Compound & Symmetry & System & Functional & Work function [eV] & lab value \\
\hline
HfVSi & P4/nmm & (100) surface, 5.4 Å film & DFT (LDA) & 4.36 & - \\
intermetallic ZnAl & R-3m & (11-20) face, d_slab = 5.7 Å & WC & 4.06 & - \\
silver oxide (Ag₃O₄) & P2₁/c & (0 1 0) face, d_slab = 13.8 Å & DFT-PBEsol & 6.14 & - \\
TiTaGe₂Si₂ & C2 & (1 0 0) face, d_slab = 4.3 Å & DFT-PBEsol & 4.44 & - \\
rock-salt LuS & - & (0 0 1) face, d_slab = 10.6 Å & DFT-PBEsol & 2.53 & - \\
TaAsP & - & slab model of the (100) surface, slab thickness of about 12 Å, indexed in the ordered cell, As atoms nearest the surface replaced with Bi & RPBE & 4.45 & - \\
hafnium tungsten telluride (HfWTe₈) & P422 & (1 0 0) face, d_slab = 6.6 Å & RPBE & 4.44 & - \\
intermetallic Th₂Ag & I4/mcm & (1 0 1) face, d_slab = 11.3 Å & DFT-PBEsol & 3.37 & - \\
rock-salt InN & Fm-3m & (110) surface, 9.9 Å film & DFT-r2SCAN & 4.52 & - \\
iron cobalt boride (FeCoB) & Fmmm & (1 1 0) face, d_slab = 5.3 Å & DFT-r2SCAN & 4.15 & - \\
FeB-type ZrSi & - & (1 0 0) face, d_slab = 6.9 Å & DFT-PBEsol & 2.76 & - \\
hexagonal TaB₂ & - & (11-20) face, d_slab = 6.2 Å & rev-vdW-DF2 & 5.15 & TaB2 (P6/mmm): work function 4.06 eV (extrapolated to 0 K from linear high-temperature dependence) \\